Calculated properties

| Formula | Case | Method | Remark | Quadrupole coupling C_Q of ¹⁷O [MHz] |
|---|---|---|---|---|
| amorphous In-Ga-Zn oxide (In:Ga:Zn = 3:1:2) | O atom (bonded to 1 In, 1 Ga and 1 Zn at 1.87 to 2.13 Å), defect-free, quenched sample 5 | r2SCAN with semicore states | such values missed their lab check; a learned potential made the glass | 3.49 |
| amorphous InGaZnO4 (cooled at 270 K/ps) | O atom (bonded to 2 In and 2 Zn at 1.87 to 2.22 Å), defect-free, quenched sample 3 | HSE06 on r2SCAN geometries | such values missed their lab check; a learned potential made the glass | -1.90 |
| amorphous oxide of In and Zn in the atomic ratio 2:1 | O atom (bonded to 4 In at 2.06 to 2.23 Å), pristine, quenched model 1 | LAK on r2SCAN geometries | such values missed their lab check; a learned potential made the glass | -2.20 |
| amorphous oxide of Ga and Zn in the atomic ratio 1:5 | O atom (bonded to 4 Zn; 2.83 Å from the defect) at an O vacancy holding one H (charge -1; as H on metal; the missing O was bonded to 4 Zn; nearest metals Zn at 1.8 Å, Zn at 1.8 Å, Zn at 2.2 Å, Zn at 2.7 Å and Zn at 3.3 Å) | HSE06 on r2SCAN geometries | such values missed their lab check; a learned potential made the glass; metals trap two of the electrons, and in HSE06 such forms are almost never as stable as charge +1; the sign means little, as η is near 1 | -2.27 |